Computed values

AuZnAl₄ (space group I4₁/amd, No. 141), on the lattice of NiZnAl4 / LDA / theoretical E_gap 0.00 eV
SrRhCoAs₂ (space group I-4m2, No. 119) / PBEsol / electronic density of states near the Fermi level (within about 0.4 eV) 0.754 states/eV per atom
quaternary Heusler MnCoNiSn (space group F-43m) / MACE-MPA-0 (machine-learned potential) / V/N 13.7 Å³/atom
4Hb-TaS2 (space group P63/mmc), -1.5% biaxial strain in the (11-20) plane / r2SCAN / electronic density of states near the Fermi level (within about 0.4 eV) 0.500 states/eV per atom